DFT results

crystal	symmetry	case	theory	remark	E<sub>f</sub> [eV/atom]	observed
TlInS<sub>2</sub>	I4/mcm	-	r2SCAN	doubtful: it includes the strain energy of another functional's geometry	-0.69	-
Al<sub>2</sub>GaP<sub>2</sub>As	I-4m2	-	PBEsol	-	-0.46	-
GaInN<sub>2</sub>	R-3m	-	vdW-DF2	-	0.24	-
PdAuInSb	P3m1	-	WC	-	-0.27	-
rocksalt ZrN	Fm-3m	-	LDA	-	-2.41	formation enthalpy -88 kcal/mol, or -1.91 eV/atom (rock-salt, 298 K)
ZnSe	Fm-3m	-	optB88-vdW	-	-0.46	ZnSe (F-43m): formation enthalpy -159.1 kJ/mol (298 K)
CdAuSn	P6<sub>3</sub>/mmc	-	MACE-MPA-0 (machine-learned potential)	-	-0.05	-
BeZnS<sub>2</sub>	P3m1	-	MS2	doubtful: it includes the strain energy of another functional's geometry	-0.97	-
Zn<sub>2</sub>SSe	P-6m2	-	PBEsol	-	-0.45	-
NbRu<sub>2</sub>Al	Fm-3m	-	PBEsol	-	-0.64	-
Rh<sub>3</sub>Ag	P4/mmm	-	PBEsol	-	0.14	-
Al<sub>2</sub>SbP	R-3m	-	PBEsol	-	-0.17	-
TaMoCN	P3m1	-	RPBE	doubtful: it includes the strain energy of another functional's geometry	-0.43	-
Mo<sub>2</sub>AsP	P-6m2	-	PBE	-	-0.45	-
RhIrAgCu	P3m1	-	PBEsol	-	0.16	-
2H-SiC	P63mc	started as wurtzite	PBE+D3(BJ)	doubtful: it includes the strain energy of another functional's geometry	-0.36	SiC (3C, F-43m): formation enthalpy -62.7 kJ/mol (298 K)
VZr<sub>2</sub>N<sub>3</sub>	I4/mmm	-	LDA	not the ground state; doubtful	-1.83	-
MgZnF<sub>4</sub>	I4<sub>1</sub>md	-	PBEsol	-	-2.93	-
Sn<sub>4</sub>Sb<sub>3</sub>As	Pm-3m	-	PBE	-	0.02	-
InB2N2P	P3m1	-	PBE	-	-0.04	-
anatase (TiO<sub>2</sub>)	-	-	PBE	doubtful: it includes the strain energy of another functional's geometry	-3.02	formation enthalpy -939.7 kJ/mol, or -3.246 eV/atom (anatase, 298 K)
ScGaPAs	R3m	-	LDA	-	-0.56	-
KInSe<sub>2</sub>	I4/mcm	-	LDA	-	-0.91	-
inverse perovskite Sc<sub>3</sub>InN	-	-	r2SCAN	-	-1.29	-
Pb<sub>2</sub>SSe	P3m1	-	MACE-MPA-0 (machine-learned potential)	-	-0.51	-
ZrTiNb<sub>2</sub>N<sub>4</sub>	I-4m2	-	SCAN	doubtful: it includes the strain energy of another functional's geometry	-1.48	-
K<sub>4</sub>Li<sub>4</sub>Te<sub>3</sub>S	I4mm	-	PET-OMAD-S (machine-learned potential)	-	-1.10	-
W<sub>2</sub>BSi	P-6m2	-	r2SCAN	-	-0.01	-
In<sub>3</sub>P<sub>2</sub>As	P3m1	-	PET-OMAD-S (machine-learned potential)	-	-0.20	-
InAlN<sub>2</sub>	R3m	-	LDA	-	-0.87	-
Y<sub>4</sub>BiAs<sub>3</sub>	Pm-3m	-	PBEsol	-	-1.36	-
BaAlGeH	P3m1	-	r2SCAN	-	-0.62	-